Computed values

Q: What does r2SCAN+rVV10 give for a surface Rh atom (bonded to 9 Rh, and to Ta of the adsorbate; 0.1 Å below the adsorbate-free surface's top heavy atom) beside intact adsorbed TaCl5 on clean (111) surface of rhodium (θ = 1.01 nm⁻²)?
A: The shortest Rh–Rh bond length is 2.60 angstrom, the length of the longest rhodium–rhodium bond is 2.74 angstrom and the Rh(surface)-Ta(adsorbate) bond distance is 2.45 angstrom.